The (010) facet of AlGa2Sb3 [Imm2, no. 44] (19.5 Å film) was studied in PBE+D3, where its theoretical direct gap E_g,dir equals 0.884 eV.